Calculated properties

Within r²SCAN, the (100) surface of RhPd2Cu5 [I4/mmm, tetragonal] (3.8 Å thick) is found to have an E_vac − E_F of 4.9 eV.
Ga15NiSb16 [I-43m, cubic] was studied in r²SCAN (remark: doubtful: the moment doesn't fit the electron count, so bands are partly filled on this k-mesh), where its highest spin moment of any atom equals 0.899 μB.
Within r²SCAN+SOC, Rh2WO6 [P42/mnm] is found to have an average volume per atom of 11 Å³ per atom.
The (001) surface of Li9BiSb2 [Immm, orthorhombic] (13.9 Å thick) was studied in HISS+SOC, where its theoretical E_g^dir equals 1.183 eV.
The (100) surface of LaMnSi [P4/nmm, tetragonal] (10.0 Å thick) was studied in PBEsol, where its surface energy per unit area equals 1.4 J/m2.
Within HSE12s, the (11-20) surface of CaCoNi2Ga4 [R-3m, rhombohedral] (10.0 Å thick) is found to have an E_vac − E_F of 4.2 eV.
The (010) surface of Mg2Cd3STe4 [Cm, monoclinic] (6.7 Å thick) was studied in HISS+SOC, where its theoretical E_g^dir equals 2.847 eV.
The (110) surface of SrNiAl2 [Cmcm] (7.7 Å film) was studied in PBEsol, where its mean density of states in a window of roughly ±0.2 eV centred on E_F equals 0.530 states/eV per atom.
Hf3Se [Cmcm, orthorhombic] was studied in HISS, where its theoretical energy band gap equals 0.0 eV.
The (11-20) surface of Bi2Sb2Te3 [R-3m, rhombohedral] (4.4 Å thick) was studied in LDA (remark: doubtful: it includes the strain energy of another functional's geometry), where its surface energy per unit area equals 0.4 J/m2.
The (110) surface of TaW2Mo [F-43m] (4.5 Å film) was studied in PET-OMat-S (machine-learned potential), where its surface energy per unit area equals 2.8 J/m2.
IrSn2 [Fm-3m, cubic] was studied in HSEsol, where its mean density of states in a window of roughly ±0.4 eV centred on E_F equals 0.364 states/eV per atom.
Within PET-OMAD-S (machine-learned potential), the Pb(In) defect in Ag7In [Fm-3m, cubic] (sublattice concentration 1/4) is found to have a substitution energy of 0.8 eV.
Within PBEsol, Y6MnAs2 [P-62m, hexagonal] (remark: without LO-TO splitting) is found to have a highest Γ-point phonon frequency of 218 1/cm.
Within TASK, the As(S) defect (site 4 of 4) in a sheet of WMo4S4Se6 (doped with 25% arsenic) (remark: doubtful) is found to have a total spin moment m_s of the cell of 0.091 μB and a highest spin moment of any atom of 0.027 μB.
The (110) surface of WMo2Co2 [I4mm, tetragonal] (10.9 Å thick) was studied in r²SCAN+rVV10 (remark: doubtful: it includes the strain energy of another functional's geometry), where its surface energy per unit area equals 3.2 J/m2.
Within HSE06, the (101) surface of Zr5AlPb2 [I4/mcm] (4.9 Å film) is found to have a mean density of states in a window of roughly ±0.2 eV centred on E_F of 0.719 states/eV per atom.
Within SevenNet-l3i5 (machine-learned potential), the O(N) defect in dititanium nitride (Ti2N) [P-3m1, trigonal] (sublattice concentration 1/9) is found to have a substitution energy of -1.1 eV.
TaNi2Te3 [P2_1/m, monoclinic] was studied in r²SCAN+D3(BJ), where its lattice parameter along the a axis equals 7.544 Å, its cell length b equals 3.702 Å, its lattice constant c equals 10.19 Å, its density equals 8.363 g cm⁻³, its mean nearest-neighbor separation equals 2.536 Å and its lattice parameter β (conventional cell) equals 108.1 deg.
The (11-20) surface of PtSeTe [P3m1, trigonal] (3.9 Å thick) was studied in PET-MAD-S 1.6 (machine-learned potential), where its surface energy per unit area equals 0.6 J/m2.
Within r²SCAN, BIn3Sb2As2 [Cmm2, orthorhombic] is found to have an average volume per atom of 27 Å³ per atom.
LaAu [Pnma, orthorhombic] was studied in SevenNet-l3i5 (machine-learned potential), where its heat of formation equals -0.8 eV atom⁻¹.
Within HSE06, the Au(Mn) defect in orthorhombic MnAl6 (sublattice concentration 1/4) is found to have a substitution energy of -0.7 eV.
Within HSE06, Sc4SbTe4 [C2/m, monoclinic] is found to have an average volume per atom of 28 Å³ per atom.